DFT results

With LDA, we obtain for orthorhombic PbS (space group Cmcm) (remark: doubtful) an Im(ñ) at 589 nm of 1.360.